First-principles data

GGA-PBEsol predicts that Cu4 La1 Sc1 (P6/mmm) has a C<sub>33</sub> of 99.23 GPa, a C<sub>44</sub> of 18.37 GPa, a polycrystalline Poisson's ratio ν (Hill average) of 0.370, a longitudinal wave speed c<sub>L</sub> in a polycrystal of 4.173 km s⁻¹, a speed of sound (shear waves, polycrystal) of 1.893 km s⁻¹ and a Debye characteristic temperature from elastic data of 245.1 K.
GGA-PBEsol predicts that In<sub>3</sub>Ga<sub>5</sub>N<sub>4</sub>As<sub>4</sub> (No. 156) has a C<sub>33</sub> of 184.5 GPa, a C<sub>44</sub> of 30.56 GPa and a polycrystalline Poisson's ratio ν (Hill average) of 0.309.
GGA-PBEsol predicts that TiNbMo<sub>2</sub>N<sub>4</sub> (No. 187) has a C<sub>33</sub> of 800.4 GPa, a C<sub>44</sub> of 251.3 GPa, a polycrystalline Poisson's ratio ν (Hill average) of 0.217, a longitudinal wave speed c<sub>L</sub> in a polycrystal of 9.033 km s⁻¹, a speed of sound (shear waves, polycrystal) of 5.429 km s⁻¹ and a Debye characteristic temperature from elastic data of 831.7 K.
GGA-PBEsol predicts that TaFeGe (P-62m) has a C<sub>33</sub> of 347.4 GPa, a C<sub>44</sub> of 127.0 GPa, a polycrystalline Poisson's ratio ν (Hill average) of 0.305, a longitudinal wave speed c<sub>L</sub> in a polycrystal of 5.509 km s⁻¹, a speed of sound (shear waves, polycrystal) of 2.920 km s⁻¹ and a Debye characteristic temperature from elastic data of 405.9 K.
GGA-PBEsol gives Ni<sub>5</sub>Ga<sub>4</sub>Al (No. 123) a C<sub>33</sub> of 208.6 GPa, a C<sub>44</sub> of 101.9 GPa and a polycrystalline Poisson's ratio ν (Hill average) of 0.360.
GGA-PBEsol predicts that BaCaZn<sub>2</sub>Sn<sub>2</sub> (No. 164) has a C<sub>33</sub> of 44.10 GPa, a C<sub>44</sub> of 33.75 GPa, a polycrystalline Poisson's ratio ν (Hill average) of 0.215, a longitudinal wave speed c<sub>L</sub> in a polycrystal of 3.814 km s⁻¹, a speed of sound (shear waves, polycrystal) of 2.298 km s⁻¹ and a Debye characteristic temperature from elastic data of 254.4 K.
GGA-PBEsol predicts that TaIr<sub>3</sub>Si<sub>2</sub> (No. 123) has a C<sub>33</sub> of 440.0 GPa, a C<sub>44</sub> of 122.5 GPa, a polycrystalline Poisson's ratio ν (Hill average) of 0.314, a longitudinal wave speed c<sub>L</sub> in a polycrystal of 5.275 km s⁻¹, a speed of sound (shear waves, polycrystal) of 2.748 km s⁻¹ and a Debye characteristic temperature from elastic data of 381.7 K.
GGA-PBEsol predicts that LiAgMoO<sub>4</sub> (No. 82) has a C<sub>33</sub> of 60.71 GPa, a C<sub>44</sub> of 13.54 GPa, a polycrystalline Poisson's ratio ν (Hill average) of 0.380, a longitudinal wave speed c<sub>L</sub> in a polycrystal of 3.512 km s⁻¹, a speed of sound (shear waves, polycrystal) of 1.544 km s⁻¹ and a Debye characteristic temperature from elastic data of 208.5 K.
GGA-PBEsol predicts that Ta<sub>6</sub>WMo (No. 139) has a C<sub>33</sub> of 323.0 GPa, a C<sub>44</sub> of 45.49 GPa, a polycrystalline Poisson's ratio ν (Hill average) of 0.385, a longitudinal wave speed c<sub>L</sub> in a polycrystal of 4.262 km s⁻¹, a speed of sound (shear waves, polycrystal) of 1.842 km s⁻¹ and a Debye characteristic temperature from elastic data of 240.8 K.
GGA-PBEsol predicts that CaRh<sub>2</sub>GaSi (No. 129) has a C<sub>33</sub> of 189.9 GPa, a C<sub>44</sub> of 45.51 GPa, a polycrystalline Poisson's ratio ν (Hill average) of 0.342, a longitudinal wave speed c<sub>L</sub> in a polycrystal of 5.416 km s⁻¹, a speed of sound (shear waves, polycrystal) of 2.652 km s⁻¹ and a Debye characteristic temperature from elastic data of 345.9 K.
GGA-PBEsol gives Cd5S4Se (R-3m) a C<sub>33</sub> of 124.8 GPa, a C<sub>44</sub> of 40.17 GPa, a polycrystalline Poisson's ratio ν (Hill average) of 0.306, a longitudinal wave speed c<sub>L</sub> in a polycrystal of 4.523 km s⁻¹, a speed of sound (shear waves, polycrystal) of 2.389 km s⁻¹ and a Debye characteristic temperature from elastic data of 292.2 K.
GGA-PBEsol gives Zr<sub>4</sub>NiCu (No. 124) a C<sub>33</sub> of 160.7 GPa, a C<sub>44</sub> of 24.12 GPa, a polycrystalline Poisson's ratio ν (Hill average) of 0.409, a longitudinal wave speed c<sub>L</sub> in a polycrystal of 4.553 km s⁻¹, a speed of sound (shear waves, polycrystal) of 1.784 km s⁻¹ and a Debye characteristic temperature from elastic data of 229.6 K.
GGA-PBEsol predicts that TiCo<sub>2</sub>Pt (No. 123) has a C<sub>33</sub> of 383.4 GPa, a C<sub>44</sub> of 191.5 GPa and a polycrystalline Poisson's ratio ν (Hill average) of 0.253.
HSE03 gives Zr5Zn (P4/mmm) a C<sub>33</sub> of 115.0 GPa, a C<sub>44</sub> of 67.49 GPa and a polycrystalline Poisson's ratio ν (Hill average) of 0.307.
GGA-PBEsol gives Ba<sub>8</sub>La (No. 139) a C<sub>33</sub> of 13.33 GPa, a C<sub>44</sub> of 11.51 GPa, a polycrystalline Poisson's ratio ν (Hill average) of 0.237, a longitudinal wave speed c<sub>L</sub> in a polycrystal of 2.031 km s⁻¹, a speed of sound (shear waves, polycrystal) of 1.192 km s⁻¹ and a Debye characteristic temperature from elastic data of 104.2 K.
GGA-PBEsol gives AgCu<sub>7</sub> (No. 123) a C<sub>33</sub> of 185.2 GPa, a C<sub>44</sub> of 87.64 GPa, a polycrystalline Poisson's ratio ν (Hill average) of 0.340, a longitudinal wave speed c<sub>L</sub> in a polycrystal of 4.973 km s⁻¹, a speed of sound (shear waves, polycrystal) of 2.450 km s⁻¹ and a Debye characteristic temperature from elastic data of 357.4 K.
GGA-PBEsol gives Ti<sub>4</sub>AuZnC<sub>2</sub> (No. 187) a C<sub>33</sub> of 267.5 GPa, a C<sub>44</sub> of 59.14 GPa, a polycrystalline Poisson's ratio ν (Hill average) of 0.289, a longitudinal wave speed c<sub>L</sub> in a polycrystal of 5.824 km s⁻¹, a speed of sound (shear waves, polycrystal) of 3.171 km s⁻¹ and a Debye characteristic temperature from elastic data of 443.0 K.
GGA-PBEsol predicts that Ti<sub>4</sub>MoN<sub>4</sub> (No. 87) has a C<sub>33</sub> of 582.9 GPa, a C<sub>44</sub> of 146.8 GPa, a polycrystalline Poisson's ratio ν (Hill average) of 0.234, a longitudinal wave speed c<sub>L</sub> in a polycrystal of 9.112 km s⁻¹, a speed of sound (shear waves, polycrystal) of 5.370 km s⁻¹ and a Debye characteristic temperature from elastic data of 817.0 K.
GGA-PBEsol gives Ca2RhZn3 (P63/mmc) a C<sub>33</sub> of 130.6 GPa, a C<sub>44</sub> of 40.10 GPa, a polycrystalline Poisson's ratio ν (Hill average) of 0.311, a longitudinal wave speed c<sub>L</sub> in a polycrystal of 4.405 km s⁻¹, a speed of sound (shear waves, polycrystal) of 2.308 km s⁻¹ and a Debye characteristic temperature from elastic data of 292.2 K.
HSE gives La<sub>2</sub>RuNi<sub>3</sub>Si<sub>4</sub> (No. 115) a C<sub>33</sub> of 181.2 GPa, a C<sub>44</sub> of 102.8 GPa and a polycrystalline Poisson's ratio ν (Hill average) of 0.241.
HSE predicts that Y<sub>2</sub>PTe (No. 166) has a C<sub>33</sub> of 127.4 GPa, a C<sub>44</sub> of 62.62 GPa and a polycrystalline Poisson's ratio ν (Hill average) of 0.232.
GGA-PBEsol predicts that PbCdHg2Se4 (I-42m) has a C<sub>33</sub> of 51.82 GPa, a C<sub>44</sub> of 3.05 GPa, a largest normal-mode wavenumber at the simulation cell's Brillouin-zone center of 173.2 cm^-1, an excess enthalpy over a mechanical mixture of I-42m PbCd<sub>3</sub>Se<sub>4</sub> and I-42m PbHg<sub>3</sub>Se<sub>4</sub> of 2.666 meV atom⁻¹, a polycrystalline Poisson's ratio ν (Hill average) of 0.449 and a longitudinal wave speed c<sub>L</sub> in a polycrystal of 2.750 km s⁻¹.
GGA-PBEsol predicts that SrRuPF (No. 129) has a C<sub>33</sub> of 107.7 GPa, a C<sub>44</sub> of 40.36 GPa, a polycrystalline Poisson's ratio ν (Hill average) of 0.277, a longitudinal wave speed c<sub>L</sub> in a polycrystal of 5.200 km s⁻¹, a speed of sound (shear waves, polycrystal) of 2.886 km s⁻¹ and a Debye characteristic temperature from elastic data of 371.6 K.
GGA-PBEsol gives AuCuIn<sub>4</sub> (No. 123) a C<sub>33</sub> of 101.0 GPa, a C<sub>44</sub> of 33.90 GPa, a polycrystalline Poisson's ratio ν (Hill average) of 0.325, a longitudinal wave speed c<sub>L</sub> in a polycrystal of 3.426 km s⁻¹, a speed of sound (shear waves, polycrystal) of 1.745 km s⁻¹ and a Debye characteristic temperature from elastic data of 208.1 K.